First-principles data

1. BiSbSe₃ (No. 160): PBE+D3(BJ) C44 29.71 GPa, ν_H 0.240
2. Ge₄NbSc (No. 97): PET-OMat-S (machine-learned potential) C44 59.06 GPa
3. GePtZr (No. 216): PW91 C44 72.05 GPa, ν_H 0.321, aggregate compressional wave velocity V_P 4.730 km s⁻¹, transverse elastic wave velocity in the polycrystal 2.429 km s⁻¹, elastic-constant Debye temperature T_D 298.3 K
4. AuHgNa (No. 187): SevenNet-0 (machine-learned potential) C44 9.04 GPa, ν_H 0.315, aggregate compressional wave velocity V_P 2.083 km s⁻¹, transverse elastic wave velocity in the polycrystal 1.083 km s⁻¹, elastic-constant Debye temperature T_D 126.5 K
5. BaIn₂ (No. 129): r²SCAN (remark: doubtful) C44 16.21 GPa, ν_H 0.253, aggregate compressional wave velocity V_P 3.057 km s⁻¹, transverse elastic wave velocity in the polycrystal 1.759 km s⁻¹, elastic-constant Debye temperature T_D 178.7 K
6. AgAuGa₂O₄ (No. 187): PBEsol C44 21.04 GPa
7. Zn2PBr (P-6m2): LDA C44 24.72 GPa
8. CaCd₂O₄Zn (No. 156): PET-OMat-S (machine-learned potential) C44 18.61 GPa, ν_H 0.397, aggregate compressional wave velocity V_P 4.811 km s⁻¹, transverse elastic wave velocity in the polycrystal 1.990 km s⁻¹, elastic-constant Debye temperature T_D 265.3 K
9. Sr2HfPbO6 (P4/mmm): MACE-MPA-0 (machine-learned potential) C44 64.88 GPa
10. GaHf₄N₃ (No. 194): PET-OMat-S (machine-learned potential) C44 132.0 GPa, ν_H 0.242, aggregate compressional wave velocity V_P 5.253 km s⁻¹, transverse elastic wave velocity in the polycrystal 3.065 km s⁻¹, elastic-constant Debye temperature T_D 423.7 K
11. Cd₂SeSnTe₂ (No. 164): PET-OMat-S (machine-learned potential) C44 23.13 GPa, ν_H 0.306, aggregate compressional wave velocity V_P 3.333 km s⁻¹, transverse elastic wave velocity in the polycrystal 1.763 km s⁻¹, elastic-constant Debye temperature T_D 192.6 K
12. antiperovskite Mn3PdN (Pm-3m): PBE (remark: not the ground state) C44 75.08 GPa, largest single-site spin moment (m_max) 2.701 Bohr magnetons